Calculated properties

ZnN6 (space group P21/c, No. 14) (+2% biaxial strain in the (001) plane, other dimensions held) was studied in HSE06+D3(BJ), where its calculated smallest direct gap equals 5.320 eV.
Within PBEsol, MgPbGeO4 (space group Pmc21, No. 26) is found to have an elastic Debye temperature of 340.6 K.
LaIrPoO6 (space group P312, No. 149) was studied in r2SCAN, where its lowest optical phonon at the zone centre (negative if imaginary) equals 80.33 cm⁻¹.
Within vdW-DF-cx, Ni4Cu3 (space group R3, No. 146) is found to have a density of states within about 0.2 eV of the Fermi level of 1.122 states/eV per atom, a spin polarisation near the Fermi level of -50.45 % and a largest spin moment on one atom of 0.352 μB.
Hf2Ti2GeSi (space group P4mm, No. 99) was studied in r2SCAN, where its density equals 8.813 g/cm³, its mean distance to the nearest neighbour equals 2.701 Å, its lattice constant a equals 3.779 Å, its lattice constant c equals 7.301 Å and its mean distance from the Hf site to its 5 nearest neighbours equals 2.769 Å.
Within PET-OMat-S (machine-learned potential), In3Al2N5 (space group R3m) is found to have a volume of 14 Å³ per atom.
CuAg2Al3O6 (space group C2/m, No. 12) was studied in PBEsol, where its formation energy equals -2.1 eV per atom.
Ta2RhSi2 (space group P4/mbm, No. 127) was studied in PET-OMat-S (machine-learned potential) (remark: doubtful: it relaxed to a cell whose proportions differ from the given one's by over 8%; without LO-TO splitting), where its highest zone-center phonon equals 474 cm⁻¹.
LaYSbBi (space group Cm) was studied in r2SCAN, where its lattice constant a equals 7.892 Å, its lattice constant b equals 4.556 Å, its lattice constant c equals 7.876 Å, its density equals 6.949 g/cm³, its mean distance to the nearest neighbour equals 3.183 Å and its mean distance from Y to its 6 nearest neighbours equals 3.165 Å.
Li5HBr3F (space group Cm, No. 8) was studied in r2SCAN, where its lowest optical phonon at the zone centre (negative if imaginary) equals -346.9 cm⁻¹, its mean electronic relative permittivity equals 2.640 and its long-wavelength refractive index (mean over directions) equals 1.625.
Ag2ZnSiSe4 (space group I-4) was studied in PBEsol, where its electron effective mass equals 0.09 electron masses.
KRbS (space group P42/mmc, No. 131) was studied in r2SCAN, where its electron effective mass equals 0.37 electron masses.
Within PBEsol, Zr2VAuN (space group P4/mmm) is found to have a bulk modulus of 191 GPa.
CaSnTe2 (space group P4/mmm, No. 123) was studied in r2SCAN (remark: without LO-TO splitting), where its highest zone-center phonon equals 167 cm⁻¹.
Within HSE06, In3Ga2As2P3 (space group R3m, No. 160) is found to have an electron effective mass of 0.08 electron masses.
Ge4RuP4 (space group P1, No. 1) was studied in PBEsol, where its formation energy equals -0.3 eV per atom.
Mg3N2 (magnesium nitride) (space group P63/mmc, No. 194) was studied in LC-ωPBE, where its calculated band gap equals 7.8 eV. Experimentally, Mg3N2 (anti-bixbyite, Ia-3) has a band gap of 2.8 eV.
ICl3 (iodine trichloride) (space group P-1, No. 2) (at 6 GPa) was studied in HSE06+D3, where its calculated smallest direct gap equals 2.574 eV.
Within PET-MAD-S 1.6 (machine-learned potential), Rb2PoCl6 (space group Fm-3m) is found to have a bulk modulus of 15 GPa.
TaNb2C2 (space group P4/mbm, No. 127) was studied in PBEsol+DMFT, where its largest lasting moment of a d shell in the paramagnet equals 0.074 μB, its largest instantaneous moment of a d shell equals 1.665 μB and its mass enhancement of the quasiparticles equals 1.034.
TiNb2Ru3 (space group P4/mmm, No. 123) was studied in MS-PBEl, where its volume equals 15 Å³ per atom.
AgCu (space group I41/amd) was studied in r²SCAN+rVV10, where its density of states within about 0.2 eV of the Fermi level equals 0.270 states/eV per atom and its mean Fermi velocity equals 12.69 10⁵ m/s.
Within r²SCAN+rVV10, PtPdCoNi3 (space group R3m, No. 160) is found to have a density of states within about 0.4 eV of the Fermi level of 1.070 states/eV per atom, a spin polarisation near the Fermi level of -75.98 % and a largest spin moment on one atom of 2.153 μB.
Within LDA, K2YScTe4 (space group P2/m, No. 10) is found to have a formation energy of -1.4 eV per atom.